HfSnO4 (Cmmm) / GW (G0W0 from PBE) / calculated minimum direct band gap: 3.730 eV
TaWCN (Pmm2) / MACE-MPA-0 (machine-learned potential) / wavenumber of the lowest-lying optical phonon at the Brillouin zone centre (negative if imaginary): 93.43 cm^-1
Nb2CO (R-3m) / SevenNet-l3i5 (machine-learned potential) / average volume per atom: 12 Å³/atom
IrCo3 (Pm-3m) / PET-OMat-S (machine-learned potential) / wavenumber of the lowest-lying optical phonon at the Brillouin zone centre (negative if imaginary): 134.4 cm^-1
CuGeO2 (Cmc2_1), -3% biaxial strain in the (001) plane, other dimensions held / PBE / mean nearest-neighbor separation: 1.927 Å / shortest Cu–X distance (X in the first shell): 1.957 Å / longest Cu bond length in the first coordination shell: 2.051 Å
KFeTe2O6 (P6_3mc) / PBE+U / unit cell dimension a: 5.759 Å / unit cell dimension c: 11.60 Å
AuCuSnBi (P3m1) / r2SCAN (remark: doubtful) / avg. Fermi velocity vF: 8.251 10⁵ m/s
HfMoS4, sheet / PBEsol (remark: doubtful) / net magnetization: 0.0 μB per atom